Computed values

formula; symmetry; system; theory; relaxed interlayer spacing (layers 1 and 2 from the top) [Å]; relaxed interlayer spacing (layers 2 and 3 from the top) [Å]; relaxed interlayer spacing (layers 3 and 4 from the top) [Å]
Co (cobalt); P63/mmc; free-standing 2.38 nm thick (0001) film, thickness of 12 atomic planes; PBEsol; 1.925; 2.014; 1.969
Ni (nickel); Fm-3m; free-standing 1.1 nm thick (110) film, thickness of 9 atomic planes; PBEsol; 1.102; 1.259; 1.222